Simulation summary

Within HSE, KGaP2 (P2_12_12_1) is found to have a calculated direct gap Eg^dir of 2.57 eV, a bandgap calculated with spin–orbit coupling (SOC) of 2.31 eV, a density of 2.81 g/cm^3 and a formation energy with respect to competing phases of -10 meV per atom.

The (001) surface of ZrTi4N6 (Cmcm) was studied in r²SCAN, where its work function equals 3.99 eV.

Within G0W0 with the Bethe-Salpeter equation (from r²SCAN), Mg3Si4H4Br6 (P-3m1) is found to have an energy of the lowest-lying direct excitonic state at the G₀W₀+BSE level of 3.57 eV and a calculated binding energy of the exciton associated with the optical gap of 0.32 eV.

Ba2TaAs3 (Pnma) was studied in r²SCAN, where its high-frequency dielectric constant ε∞ (r2SCAN) equals 9.44.